First-principles data

[MS-B86bl] SrIr2In2 (space group I4/mmm): average DOS within approximately ±0.2 eV of the Fermi level = 0.462 states/eV per atom
[r2SCAN+D4] In3AlAs3Bi (space group R3m): average DOS within approximately ±0.2 eV of the Fermi level = 0.059 states/eV per atom
[r2SCAN+SOC] YZrIr2Al (space group I-4m2), -2.4% uniaxial strain along [001]: average DOS within approximately ±0.2 eV of the Fermi level = 0.707 states/eV per atom, uniaxial normal stress (compression negative) = -3.234 GPa
[BLYP] ZrCo2P2 (space group I4/mmm): average DOS within approximately ±0.2 eV of the Fermi level = 0.455 states/eV per atom, spin polarization ratio near the Fermi energy = -8.95 %, largest on-site spin moment = 0.565 μ_B